DFT results

GGA-PBE gives a neutral native Bi interstitial (Bi_i) in Laves phase Bi2K (24-atom host supercell) (remark: doubtful: the k-mesh, or the interpolation on it, may be too coarse) a DOS near E_F (about ±0.4 eV) of 0.411 states/eV per atom.
GGA-PBEsol gives a sheet of MoS2 an ionization potential of 5.97 eV.
GGA-PBE gives Pb replacing As (PbAs) (next to 3 Fe and 1 Zn) in As4Fe3Na4Zn in Pmm2 (with 25% lead) a DOS near E_F (about ±0.4 eV) of 0.615 states/eV per atom, a spin polarization near the Fermi level of -27.40 %, a net spin magnetic moment per cell of 7.914 μ_B and a maximum local spin moment of 2.629 μ_B.
r²SCAN predicts that Cd2Hg3Se3Te3Zn in Cm has a computed band gap of 0.00 eV.